{"compound": "W solute at the Σ19 (116)/[1-10] symmetrical tilt grain boundary of bcc Mo", "system": "solute on the Mo site 3.3 Å away from the interface plane, boundary area of 0.61 nm² per solute atom", "method": "r2SCAN", "remark": "this method missed its lab check", "segregation energy from a substitutional site in bulk Mo (negative if bound) [eV]": 0.02}
{"compound": "Ru at the Mo(110)/β-Si3N4(0001) coincidence interface", "system": "solute occupying the most open Mo site, one per 1.05 nm², surface cells matched 15:2, rotated by 19.5°, Si3N4 strained 3.6% and 1.5%", "method": "r2SCAN", "remark": "not checked against measurements; an idealized interface, with no sites tried inside the Si3N4", "segregation energy from a substitutional site in bulk Mo (negative if bound) [eV]": -0.35}
{"compound": "Ta at the coincidence interface of Mo(110) with bcc Ta(110)", "system": "substituting on the most compressed Mo site, one solute atom per 0.63 nm², matched at 9:8 surface cells, rotated by 19.5°, Ta strained by 1.1% and 1.1%", "method": "r2SCAN", "remark": "not checked against measurements; an idealized interface, with no sites tried inside the Ta; an atom of the conductor has entered the other material", "segregation energy from a substitutional site in bulk Mo (negative if bound) [eV]": 0.08}
{"compound": "Ni at the Mo(110)/TiN(111) coincidence interface with Ti-terminated TiN", "system": "solute occupying the most open Mo site, one per 0.98 nm², surface cells matched 14:13, rotated by 0.8°, TiN strained 0.2% and -2.7%", "method": "r2SCAN", "remark": "not checked against measurements; an idealized interface, with no sites tried inside the TiN", "segregation energy from a substitutional site in bulk Mo (negative if bound) [eV]": -0.26}
{"compound": "Ru at the Mo(110)/α-quartz SiO2(0001) coincidence interface with O-terminated SiO2", "system": "most stable interstitial site, one solute atom per 1.19 nm², matched at 17:6 surface cells, rotated by 4.7°, SiO2 strained by -0.9% and -4.3%", "method": "r2SCAN", "remark": "not checked against measurements; an idealized interface, with no sites tried inside the SiO2; the partner has distorted", "segregation energy from a substitutional site in bulk Mo (negative if bound) [eV]": -0.80}
{"compound": "interfacial Co in the Mo(110)/Ta-TaN(0001) coincidence interface (Ta-terminated TaN, WC structure type)", "system": "1 solute per 1.05 nm², 15:14 surface unit cell match, twist angle 0.4°, TaN strain 1.4% and -0.7%", "method": "r2SCAN", "remark": "not checked against measurements; an idealized interface, with no sites tried inside the TaN", "segregation energy from a substitutional site in bulk Mo (negative if bound) (most stable site) [eV]": -0.33}